- tetragonal Nb5Ag in P4/mmm: GGA-PBEsol electronic density of states near the Fermi level (within about 0.2 eV) 0.991 states/eV per atom, shear modulus (VRH average) 38.63 GPa, Hill-averaged Young's modulus 107.8 GPa, second-order elastic constant C11 250.8 GPa, second-order elastic constant C12 145.1 GPa, second-order elastic constant C13 130.5 GPa
- orthorhombic CoPtAl2 in Pmc21, in the unit cell of CoCuAl2: GGA-PBEsol electronic density of states near the Fermi level (within about 0.2 eV) 0.560 states/eV per atom, spin polarisation near the Fermi level -21.08 %, largest single-site spin moment (m_max) 0.184 Bohr magnetons
- trigonal Nb3Se2Te4 in P3m1: r²SCAN electronic density of states near the Fermi level (within about 0.2 eV) 0.998 states/eV per atom
- trigonal TaTi2SiC4 in P3m1: HSE06 electronic density of states near the Fermi level (within about 0.2 eV) 0.204 states/eV per atom, shear modulus (VRH average) 71.20 GPa, Hill-averaged Young's modulus 190.7 GPa, second-order elastic constant C11 323.9 GPa, second-order elastic constant C12 135.3 GPa, second-order elastic constant C13 136.7 GPa
- rhombohedral Zr6AlC in R-3, in the unit cell of Zr6AlO: LDA electronic density of states near the Fermi level (within about 0.2 eV) 0.959 states/eV per atom
- tetragonal EuFeGe3 in I4mm: HSE06 electronic density of states near the Fermi level (within about 0.2 eV) 0.355 states/eV per atom, spin polarisation near the Fermi level -8.77 %, largest single-site spin moment (m_max) 6.896 Bohr magnetons
- orthorhombic RhPtAl2 in Cmmm: mBEEF electronic density of states near the Fermi level (within about 0.2 eV) 0.305 states/eV per atom, avg. Fermi velocity vF 7.454 10⁵ m/s, energy difference ΔE with respect to the I4/mmm phase 14.00 meV atom⁻¹
- orthorhombic IrPt2Ag in Pmmm: LDA electronic density of states near the Fermi level (within about 0.2 eV) 1.232 states/eV per atom, avg. Fermi velocity vF 2.691 10⁵ m/s
- rhombohedral P4Te3 in R-3m, under 1.5 GPa pressure: OFR2 electronic density of states near the Fermi level (within about 0.2 eV) 0.174 states/eV per atom
- SnGeTe in P4/nmm: HSE06 electronic density of states near the Fermi level (within about 0.2 eV) 0.314 states/eV per atom
- SrAlF6 in Fm-3m, on the lattice of CaAlF6: HSEsol electronic density of states near the Fermi level (within about 0.2 eV) 1.267 states/eV per atom
- rhombohedral Y2CrN in R-3m, biaxial ε∥ = +3%, (0001) plane: HSE06 electronic density of states near the Fermi level (within about 0.2 eV) 0.282 states/eV per atom, spin polarisation near the Fermi level 8.27 %, largest single-site spin moment (m_max) 4.394 Bohr magnetons, E_strain 21.07 meV atom⁻¹, mean in-plane stress (negative in compression) 5.289 GPa